Computed values

At the PBEsol on HSE06 geometries level, the Y-Zr pair (Y_Hf–Zr_Hf) in HfO2 in Pca2_1, orthorhombic (charge 0, spin 1/2, about C1 symmetry, nucleus: Zr with 7 O at 2.04 to 2.25 Å, part of the defect, 4.38 Å from the atom with the most spin) (remark: the electron may be partly the host's own; the sign means little, as η is near 1) shows a CQ(⁹¹Zr) of -16.6 MHz.

According to ωB97M-V//ωB97X-D3(BJ), the gas-phase reaction Mo(MeCp)(CO)2(NO) + Si(NH2)4 → Mo(NHSi(NH2)3)(CO)2(NO) + MeCpH (second reactant: a molecular model of an amino group; surface modeled: silicon nitride; MeCpH: 1-methylcyclopentadiene) (remark: not checked against measurements; the new group bends back onto the metal, which a surface may not allow) has an enthalpy change of the reaction at 298 K of 108.1 kJ mol⁻¹, a ΔG of reaction at 100 °C and 1 bar of 102.1 kJ mol⁻¹, a ΔG of reaction at 200 °C and 1 bar of 101.2 kJ mol⁻¹, a ΔG of reaction at 300 °C and 1 bar of 100.4 kJ mol⁻¹ and a ΔG of reaction at 400 °C and 1 bar of 99.8 kJ mol⁻¹.

At the harmonic transition-state theory on r2SCAN+rVV10//rev-vdW-DF2 level, the reaction Rh(acac)(cod)* → Rh(cod)* + acac* on Rh(211) precovered with 7.9 NH per nm² (1.78 nm² cell, acac: acetylacetonate, cod: 1,5-cyclooctadiene) (remark: the same calculation in rev-vdW-DF2 missed its lab check on clean surfaces' barriers; any barrier to entering the layer is left out; the slab's lower magnetic state isn't used; may be too fast, as any rise to the separated fragments isn't counted) shows a log10 of the reactive uptake coefficient at 300 °C, excluding site blocking by the layer of -0.2.

At the r2SCAN with HSE06 band edges level, a Pb atom occupying a Mg lattice site in MgZnO2 in Pmc2_1, orthorhombic (an ordered alloy) shows a ZPL for capture of a valence-band hole (initial charge state 0) of 1.97 eV, a structural relaxation energy after a defect of charge 0 captures a hole of 0.89 eV and a classical barrier height Eb for nonradiative h⁺ capture at q = 0 of 0.33 eV.

According to hybrid DFT (HSE06), C on Si's site near the interface of SiO2 on the polar faces of 4H-SiC (model 3) (1.6 Å into the 4H-SiC from interface 2, the C face, (000-1), of 4H-SiC against SiO2, at a site bonded to 4 C) (remark: one site in one model) has a net spin moment, q = +2 of 0.00 μ_B, a shortest interatomic distance from the C atom to a bonded neighbor, C, charge state +2 of 1.462 Å and an atomic charge of C in the intrinsic atomic orbital basis, charge state +2 of 0.10 e.

At the r2SCAN+rVV10 level, wurtzite ZnO with Li on 16.7% of the cation sites and In on 16.7% of the cation sites (stress-free, one quasi-random Zn32Li8In8O48 cell, uniform polarization reversal through the layered hexagonal structure) (remark: this method missed its lab check; real films switch at far lower fields) shows an intrinsic switching field from the maximum slope of the energy path, forward of 7.5 MV/cm and an intrinsic coercive field from the maximum slope of the switching path, backward of 6.5 MV/cm.

According to hybrid DFT (HSE06), an O vacancy near the interface of HfO2/SiO2 on Si(001) (model 2) (1.0 Å into the amorphous SiO2 from interface 3, the second interface of SiO2 with HfO2, at a site bonded to 2 Si) (remark: one site in one model; a metastable level; not converged with the cell's size; this method missed its lab check; includes rebonding) has a ΔQ (+2/+1) of 26.2 amu^½ Å.

According to G₀W₀@r2SCAN + r2SCAN+rVV10 relaxation energies, interstitial C in Mg3CdTe4 in P-43m, cubic (an ordered alloy) (remark: a lower state may be missing; spin-orbit coupling matters here, and is left out; a charge may not be stable; the host's gap may be too narrow; not converged with the cell's size; not checked against measurements) has a (+2/+1) defect level above the top of the valence band of 0.66 eV and a (−1/−2) defect level above the top of the valence band of 2.89 eV.

At the harmonic transition-state theory on r2SCAN+rVV10//rev-vdW-DF2 level, Al(CH3)2Cl* dissociation into Al(CH3)2* and Cl* on Al-terminated RuAl(100) with 13.0 preadsorbed F atoms per nm² (1.07 nm² cell) (remark: the same calculation in rev-vdW-DF2 missed its lab check on clean surfaces' barriers; the layer rearranges into a higher form than its reference, and a lower one may exist; any barrier to entering the layer is left out; may be too fast, as any rise to the separated fragments isn't counted) shows a log10 of the reactive uptake coefficient at 300 °C, excluding site blocking by the layer of 0.0.

According to DFT (LDA), ZrSSe/PtSe2 heterobilayer (top/bottom) in AbC/AcB stacking, upper layer Se-Zr-S bottom to top (sites lettered from the bottom, anions in capitals, strained to a common lattice) (remark: not checked against measurements; rough, as the gap is nearly or fully closed) has an interlayer distance between facing atomic planes of 2.873 Å, an electrostatic potential step Δφ across the slab (vacuum above minus below) of 215.8 mV, an interlayer shear frequency ωS in the rigid-layer model of 14.9 cm^-1 and an interlayer breathing mode of rigid layers of 31.1 cm^-1.

At the hybrid DFT (HSE06) level, Sc,H-codoped t-ZrO2 (P42/nmc) with 3.12% Sc on the cation sublattice and 1.56% H on the anion sublattice (stress-free, one quasi-random Zr31ScO63H cell) (remark: not checked against measurements) shows a pseudocubic short-axis length of 5.072 Å, a bpc (apc ≤ bpc ≤ cpc) of 5.072 Å and a longest pseudocubic lattice parameter of 5.194 Å.

According to RPBE//r2SCAN+rVV10, the reaction Ni(CO)4 → Ni(CO)3* + CO* (dissociative adsorption) on unpassivated Al(111) surface (1.10 nm² cell) (remark: not checked against measurements) has an adsorption energy of the reactant before it reacts (negative values mean binding) of 0.79 eV, an E(product) − E(separated reactants) of 0.23 eV and a reaction energy ΔE, separated reactants → product, at the most favorable site found of 0.18 eV.